amorphous oxide with a metal composition of In:Ga:Zn = 1:1:2, Ga atom (with a share of the trapped electrons; neighbours O at 1.86, 1.87 and 1.95 Å; nearest metal In at 2.58 Å; 2.98 Å from the defect) at interstitial H (charge -1; as a hydroxyl; nearest metals Zn at 2.5 Å, Ga at 2.5 Å, Zn at 2.6 Å, Ga at 2.7 Å and Zn at 2.8 Å)
functional: r2SCAN
remark: a learned potential made the glass; metals trap two of the electrons, and in HSE06 such forms are almost never as stable as charge +1; includes a lasting rearrangement of the glass
sphere-projected s population difference for the same atom (defective minus defect-free): 0.10

amorphous gallium zinc oxide with an atomic Ga:Zn ratio of 2:1, Ga atom (with a share of the trapped electrons; neighbours O at 1.82, 1.88 and 1.93 Å; nearest metal Ga at 2.44 Å; 5.41 Å from the defect) at interstitial H (charge -1; as a hydroxyl; nearest metals Ga at 2.4 Å, Zn at 2.5 Å, Zn at 2.7 Å, Ga at 3.2 Å and Ga at 3.2 Å)
functional: r2SCAN
remark: a learned potential made the glass; metals trap two of the electrons
sphere-projected s population difference for the same atom (defective minus defect-free): 0.04

amorphous In-Ga-Zn oxide (In:Ga:Zn = 1:3:6), Ga atom (with a share of the trapped electrons; neighbours O at 1.91, 1.92 and 1.96 Å; nearest metal Zn at 2.49 Å; 1.54 Å from the defect) at an O vacancy with one H 2.9 Å away (charge -1; as H on metal; the missing O was bonded to 1 Ga and 2 Zn; the metals nearest to the vacant site are Ga at 1.5 Å, Zn at 1.7 Å, Zn at 1.8 Å, Zn at 2.7 Å and Ga at 3.3 Å)
functional: r2SCAN
remark: a learned potential made the glass; metals trap two of the electrons, and in HSE06 such forms are almost never as stable as charge +1
sphere-projected s population difference for the same atom (defective minus defect-free): 0.11